Calculated properties

Crystal & System & Functional & Remark & E_ZPL (electron capture, initial charge -1) [eV] & Structural relaxation energy after a defect of charge -1 captures an electron [eV] & ⟨ħω⟩ (e⁻ capture, initial q = -1) [meV] & Huang–Rhys factor (lower bound) for electron capture in the -1 charge state & Classical electron capture barrier ΔE_b (initial charge -1) [eV] & E_em (radiative e⁻ capture, initial charge -1) [eV] \\
\hline
zinc blende AlSb & Au_Al & hybrid DFT (HSE06) & may be too deep & 0.92 & 0.13 & 32 & 4.1 & 1.18 & 0.79 \\